First-principles data

ReO3-type iron(III) fluoride(111) [Pm-3m, No. 221], outermost layer half a layer of F, subsurface Fe / r2SCAN+U / magnetization integrated within the sphere around each topmost Fe atom: 3.78 μB
CsFe2Se3(010) [Cmcm, No. 63], outermost layer Cs, subsurface Se / r2SCAN+rVV10 / magnetization integrated within the sphere around each topmost Fe atom: 3.21 μB
SrCuF6(10-10) [R-3m, No. 166], outermost layer F, subsurface 2 F and SrCu / r2SCAN meta-GGA / magnetization integrated within the sphere around each topmost Cu atom: 0.38 μB
YMn2Si2 [I4/mmm], (001) surface, ending in half a plane of Y over Si / r2SCAN meta-GGA / magnetization integrated within the sphere around each topmost Mn atom: 2.61 μB
MnF3 (manganese(III) fluoride) [C2/c, No. 15], (11-1) face, outermost layer F, subsurface 2 F / r2SCAN+U / magnetization integrated within the sphere around each topmost Mn atom: 3.23 μB
BiCrO3 [Pnma], (010) surface, ending in half a plane of BiO over O / r2SCAN+U / magnetization integrated within the sphere around each topmost Cr atom: 2.34 μB
βI-lithium cobalt silicate(100), outermost layer LiCoO2, subsurface SiO / r2SCAN+U / magnetization integrated within the sphere around each topmost Co atom: 2.42 μB
NbCrSi [P-62m], (10-10) surface, ending in Nb over Si / r2SCAN meta-GGA / magnetization integrated within the sphere around each topmost Nb atom: 0.71 μB / magnetization integrated within the sphere around each topmost Cr atom: 2.85 μB